DFT results

Compound	Symmetry	System	Method	Remark	Result
amorphous In2O3	-	In atom (bonded to 6 O at 2.10 to 2.28 Å) (the lower in coupling of 2 such), defect-free, quenched sample 7	LAK on r²SCAN geometries	such values missed their lab check, which had only other elements; a learned potential made the glass	¹¹⁵In C_Q -161 MHz
LaAlO₃ in the amorphous state	-	reaction Al-O + CH3OH → Al-OCH3 + H-O of one molecule with one Al-O bond, one representative bond, r = 1.81 Å, attacked atom Al (neighbors O ×4), leaving atom O (neighbors Al ×2, La ×2, angles to the bond 94°/97°/158°)	PBE0-D3(BJ) on r²SCAN+rVV10 geometries	barely checked against measurements; a learned potential made the glass; other bonds change too; probably about 0.2 eV too low, to judge by coupled cluster on molecules; the search is unsure in glasses with a metal; the attacked bond doesn't fully break	transition state energy ETS (referenced to the free gas and pristine glass) 2.66 eV
interstitial H near the interface of HfO2/SiO2 on Si(001) (model 2)	-	0.6 Å into the Si from interface 4, the lower (001) face of Si against SiO2, bonded to 1 O at charge +1, bonded to 1 Hf + 1 Si at charge -1	TASK	one site in one model; one charge is only metastable; its depth differs with its charge; the same calculation in HSE06 missed its lab check	energy of the +1/0 charge transition level above the valence-band maximum of silicon 1.43 eV; energy of the 0/-1 charge transition level above the valence-band maximum of silicon -0.27 eV
Os	P6₃/mmc	vacancy-mediated Sb diffusion, replacing osmium, with an osmium-site vacancy as its partner	r²SCAN	this method missed its lab check on differences between solutes	activation energy of diffusion with equilibrium vacancies 5.78 eV; Ea for diffusion at constant cv 2.51 eV
Pd₂Si	P6̄2m	vacancy-mediated K diffusion, replacing palladium, with a palladium-site vacancy as its partner	r²SCAN	-	QB(K, TS) from Bader charge analysis 0.66 e; m_K at the TS 0 Bohr magnetons; V_rel (saddle point) 17.3 Å^3; minimum K-Pd distance at the transition state 2.80 angstrom; minimum K-Si distance at the transition state 3.05 angstrom
am-Al₂O₃ with a surface OH concentration of 7.2 per nm²	-	N atom (bonded to C and Ta; accepting an H bond from O) of intact adsorbed Ta(NtBu)(NEt2)3, adsorbed at an areal density of 0.45/nm²	r²SCAN on r²SCAN+rVV10 geometries	one small patch, and a learned potential made the glass; the surface is metastable, as it has a lower form; at best metastable, as a reacted form is lower	ground-state QTAIM charge of N -1.35 e; QTAIM charge of N in the presence of the core hole, including the hole's charge -1.19 e; increase in the adsorbate's Bader electron population with the core hole (an overestimate of the charge transfer) 0.13
acetylacetone (enol) adsorbed on AlN(0001), with OH on three in four of the top Al atoms and H2O on the rest	-	molecular adsorbate, areal density 1.00 nm⁻²	r²SCAN+rVV10	the slab has an unscreened polarization field; the surface is metastable, as it has a lower form	net Bader charge of the adsorbate 0.01 e; vacuum level shift upon adsorption -0.42 eV
Sn substituting for Cu at the coincidence interface of Al-terminated θ-CuAl2(001) with two sheets of graphene	-	one solute atom per 1.08 nm², matched at 3:20 surface cells, rotated by 15°, graphene strained by 3.5% and -0.4%	rev-vdW-DF2	not checked against measurements; an idealized interface, with no sites tried inside the graphene	ΔE_seg for the lowest-energy segregation site, bulk CuAl₂ substitutional reference (negative = attractive) -1.00 eV
tungsten on the zinc site with added hydrogen near the interface of a-HfO₂ on a-InGaZn₄O₇	-	2.7 Å into the a-InGaZn₄O₇ from interface 1	HSE06	one site in one model; includes a wider rearrangement of the stack; an unsure charge correction; its depth differs with its charge; not checked against measurements	DFT reaction energy of passivation against H₂ molecules, EF at mid-gap in amorphous InGaZn₄O₇ (negative values exothermic) -1.29 eV
amorphous In-Ga-Zn oxide (In:Ga:Zn = 2:1:3)	-	Zn atom (bonded to 4 O; 3.56 Å from the defect) at an O vacancy holding one H (charge +1; as H on metal; the missing O was bonded to 2 In and 1 Ga; nearest metals In at 2.1 Å, In at 2.3 Å, Ga at 2.7 Å, Zn at 3.0 Å and Ga at 3.2 Å)	r²SCAN	not checked against measurements; a learned potential made the glass; includes a lasting rearrangement of the glass; without the cell's charged background, about 0.2 eV higher per unit of positive charge; with the core hole its sign may differ	initial-state Zn 1s binding energy relative to the average for zinc in the defect-free film -0.09 eV; ΔEB(Zn 1s, initial state) with respect to the same site in the defect-free cell -0.04 eV
second intermediate in the aqueous cleavage of the Si-O bond of Si(OSiH3)2F-OSiH3 (a cluster model of SiO2) by NH2OH (by its O)	-	3 further explicit waters, etchant at 1 mol/L, associative path; at this point: adduct	B3LYP-D4/C-PCM	-	interatomic distance r(Si-O) for the bond to the departing group 1.912 angstrom
non-crystalline In–Ga–Zn oxide with [In]:[Ga]:[Zn] = 3:2:1	-	O atom (bonded to 2 In and 2 Ga; 3.92 Å from the defect) at interstitial H (charge -1; as a hydroxyl; nearest metals Ga at 2.4 Å, Ga at 2.5 Å, In at 2.6 Å, In at 2.9 Å and Ga at 3.3 Å)	HSE06 on r²SCAN geometries	such values missed their lab check; a learned potential made the glass; metals trap two of the electrons, and in HSE06 such forms are almost never as stable as charge +1	C_Q(¹⁷O) 2.69 MHz
amorphous Ga-Zn-O with Ga:Zn = 5:1	-	Ga atom (bonded to 4 O; 3.89 Å from the defect) at an O vacancy (charge +2; the missing O was bonded to 2 Ga and 2 Zn; nearest metals Ga at 2.2 Å, Ga at 2.4 Å, Zn at 2.5 Å, Zn at 2.8 Å and Ga at 3.4 Å)	LAK on r²SCAN geometries	such values missed their lab check; a learned potential made the glass	⁷¹Ga quadrupolar coupling constant C_Q 23.2 MHz
gas-phase ion-pair formation e⁻ + PtCl2(PMe3) → PtCl(PMe3)⁺ + Cl⁻ + e⁻	-	-	r²SCAN-D4//ωB97X-D3(BJ)	not checked against measurements	thermochemical reaction threshold ΔE(0 K) 7.47 eV
a shorted capacitor of polar (Pca21) Hf0.5Zr0.5O2 (111) between Ru(0001) electrodes	-	6 cation planes thick, ordered alloy, hcp Ru strained to fit the film, abrupt single-domain model, polarization counted from cubic fluorite, with Pt in place of the metal of the electrode's first plane at its top interface, polarized toward the top interface	r²SCAN+rVV10	not checked against measurements	change of the top interface's conduction-band barrier relative to the unmodified interface 0.08 eV
ordered Hf₀.₅Zr₀.₅O₂	Pc	La replacing Zr complexed with Ta replacing Hf, polar orthorhombic phase, Hf and Zr in alternate (001) planes, charge +1, spin 1/2, about C1 symmetry, nucleus: Ta with 7 O at 1.93 to 2.24 Å, part of the defect, 5.12 Å from the atom with the most spin	DD-PBE0 on HSE06 geometries	transition-metal guests' couplings missed their lab check; a lower, rearranged state exists; the isotropic part lacks core polarization	¹⁸¹Ta anisotropic hyperfine parameter b (A∥ = a + 2b) 0.13 MHz
Pd2In	Pnma	-	r²SCAN	not checked against measurements	electron-phonon coupling constant λ 0.261; transport electron-phonon coupling constant λtr along a 0.281; transport e-ph coupling strength in the b direction, λtr,b 0.248; transport electron-phonon coupling constant λtr along c 0.266; logarithmically averaged phonon energy ħω_log 10.9 meV
4H-SiC	-	vanadium replacing Si complexed with a vacant C site, most stable geometry for each charge state	DD-r²SCAN	the spin is unsure; not checked against measurements	relaxation volume in charge state 0 -0.5 Å^3; dE_f/dε for biaxial strain in the (001) plane, tension positive, q = 0 -87 meV/%; dE_f/dε for uniaxial stress ∥ [100] (ε > 0 in tension, q = 0, min. over orientations) -68 meV/%; maximum ∂E_form/∂ε over orientations, uniaxial tension along [100] with lateral relaxation, charge state 0 31 meV/%
the reaction Mo(CH2CHCHCH2)3(g) + 5 NH3(g) → Mo(s) + 5 HCN(g) + 7 CH4(g)	-	-	ωB97M-V with measured sublimation enthalpies	this method missed its lab check	298 K reaction enthalpy -0.10 eV
additional titanium atom in the amorphous Al₃O₃N matrix	-	charge q = +4, EF − E_VBM = Eg/2, mean of the per-cell minimum-energy sites	r²SCAN+rVV10 on r²SCAN geometries	not checked against measurements; a learned potential made the glass	formation energy in the Ti-rich limit (bulk Ti reference) -0.02 eV; solution energy relative to an isolated Ti atom -4.90 eV
GaP	-	O replacing P complexed with a vacant Ga site, charge 0, spin 1, about C3v symmetry, nucleus: P with 4 Ga at 2.36 to 2.39 Å, 3.93 Å from the atom with the most spin, mean of 6 alike	DD-PBE0 on HSE06 geometries	-	local spin population from Voronoi analysis 0.040 electrons
MgO	-	Os replacing Mg, overall spin moment 3 μB when the defect charge is +3, 2 μB when it is +2	HISS	such values missed their lab check	photon energy of vertical emission on electron capture at charge +3, if radiative 4.74 eV; vertical photoionisation energy for electron release from charge state +2 7.15 eV; vertical photoluminescence energy for hole capture at charge +2 0.66 eV; vertical absorption energy for exciting a valence band electron to the defect at charge +3 3.07 eV
the aqueous oxidation of the Si-Si bond of SiH(SiH3)2-SiH3 (a cluster model of silicon) by H2O2	-	4 further explicit waters, etchant at 1 mol/L, multistep oxidation	r²SCAN-D4/SMD//B3LYP-D4	this method missed its lab check	Gibbs free energy of association of the separated reactants into the reactant complex at 25 °C 31.1 kJ mol⁻¹; free energy ΔG_int at 25 °C of the reaction intermediate prior to bond scission relative to the free reactants 86.8 kJ mol⁻¹; ΔG‡ of TS2 measured from the separated reactants at 25 °C (Si–O formation with Si–Si and O–O scission and 2 H transfers) 86.8 kJ mol⁻¹; free energy of the product complex with respect to the isolated reactants at 25 °C -438.2 kJ mol⁻¹
individual Al atom on the (100) surface of W	-	-	RPBE	the same calculation in r2SCAN+rVV10 missed its lab check on barriers	hopping diffusion barrier E_hop along the lowest-barrier direction 1.272 eV; adatom migration barrier for hopping in the second most favourable direction 1.565 eV; adatom–surface atom exchange barrier, Eex 1.743 eV
amorphous Ga2O3	-	Ga atom (bonded to 5 O; 1.62 Å from the defect) at an O vacancy (charge +2; the missing O was bonded to 3 Ga; nearest metals Ga at 1.6 Å, Ga at 2.1 Å, Ga at 2.2 Å, Ga at 3.1 Å and Ga at 3.3 Å)	r²SCAN	not checked against measurements; a learned potential made the glass; includes a lasting rearrangement of the glass; without the cell's charged background, about 0.2 eV higher per unit of positive charge; with the core hole its sign may differ	initial-state Ga 1s binding energy relative to the average for gallium in the defect-free film 0.00 eV; ΔEB(Ga 1s, initial state) with respect to the same site in the defect-free cell 0.37 eV
AlAs	F4̄3m	B_Al at the As core of the 90° Shockley partial dislocation, Burgers vector 1/6⟨112⟩, line along ⟨110⟩, glide plane (111), core structure: glide set, with the double-period reconstruction, one defect per 16.1 Å of line	dielectric-dependent r²SCAN hybrid on r²SCAN geometries	the same calculation in r2SCAN missed its lab check in Si	segregation energy to the dislocation for charge state 0, sign chosen so that positive means attraction 0.48 eV
a Si dangling bond (backed by three C) with added OH near the interface of SiO2 on the polar faces of 4H-SiC (model 2)	-	0.8 Å into the 4H-SiC from interface 1, the Si face, (0001), of 4H-SiC against SiO2	HISS	one site in one model; shallow levels aren't counted; a lower structure may be missing; its depth differs with its charge	energetically favoured defect charge q throughout the energy gap of 4H-SiC 0.00 e
β-Si₃N₄ (101̄0) with surface densities of 4.5 nm⁻² for NH₂ and 4.5 nm⁻² for NH	-	surface N atom (bonded to 2 H, and to O of the adsorbate; donating an H bond to N; 0.6 Å above the adsorbate-free surface's top heavy atom) beside reacted O3 (split into H2NO (with NH2 from the slab, with no bond to the surface) and O2 (on Si)), adsorbed at an areal density of 0.76/nm²	r²SCAN+rVV10	other products may be lower	d_min(N–H) 1.02 angstrom; d_max(N–H) 1.03 angstrom; N–O bond length to the adsorbate 1.28 angstrom; hydrogen-bond distance from the donated H to the N acceptor 1.99 angstrom
a bilayer of SnSSe (Se-Sn-S from the bottom) on SnS2 sliding from AbC AbC to AbC BcA stacking	-	sites lettered from the bottom, anions in capitals, strained to a common lattice	LDA	not checked against measurements; the LDA lacks long-range dispersion	interlayer binding energy in AbC AbC stacking 11.83 meV/Å²
product complex of the gas-phase ligand exchange Ta((CH3)3CN)(N(CH3)2)3 + Al(CH3)2Cl → Ta((CH3)3CN)(N(CH3)2)2Cl + Al(N(CH3)2)(CH3)2	-	2S+1 = 1	ωB97X-D3(BJ)	-	distance between the Al and N atoms that become bonded in the reaction 1.94 angstrom; Mayer bond order (MBO) of the Al–N bond created during the reaction 0.61
Si substituting for Hf at the (100) twin boundary in monoclinic HfO₂	-	charge 0, GB area of 1.10 nm² per solute atom	DD-PBE0	not checked against measurements	solute-induced change in the work of separation per solute atom in the Rice-Wang model, lowest-energy site on either fracture surface (negative = embrittling) -1.48 eV
gas-phase dissociative electron attachment e⁻ + YCl2(NMe2) → YCl(NMe2)⁻ + Cl	-	-	ωB97M-V//ωB97X-D3(BJ)	not checked against measurements	thermochemical reaction threshold ΔE(0 K) 4.40 eV